First-principles data

crystal & space group & case & theory & result \\
\hline
RuAl2 & Fddd & -0.5% biaxial strain in the (100) plane & MACE-MPA-0 (machine-learned potential) & lowest zone-centre optic mode frequency (negative when imaginary) 130.3 1/cm \\
CaZr2Ir2 & I4/mmm & - & r²SCAN & lowest zone-centre optic mode frequency (negative when imaginary) 98.80 1/cm \\
TiMo & Cmme & - & PBEsol & lowest zone-centre optic mode frequency (negative when imaginary) 74.88 1/cm \\
Sc4HfTiIr6 & C2/m & -0.5% biaxial strain parallel to (100) & r²SCAN & lowest zone-centre optic mode frequency (negative when imaginary) 60.12 1/cm \\
Ge5Sn3 & P-4m2 & - & PBEsol & lowest zone-centre optic mode frequency (negative when imaginary) 34.09 1/cm; average κL at 300 K 10.23 W/mK; κph(300 K) perpendicular to the c axis 11.80 W/mK; isotropic average of the lattice thermal conductivity tensor at 300 K in the absence of isotopic disorder 10.74 W/mK \\
Bi2CrInO6 & R3 & - & SevenNet-l3i5 (machine-learned potential) & lowest zone-centre optic mode frequency (negative when imaginary) 78.12 1/cm \\
MgSO4 & I-4 & -1% uniaxial strain along [001] & r²SCAN & lowest zone-centre optic mode frequency (negative when imaginary) 88.82 1/cm \\
RuAgZn2 & P4/mmm & - & MACE-MPA-0 (machine-learned potential) & lowest zone-centre optic mode frequency (negative when imaginary) 95.92 1/cm \\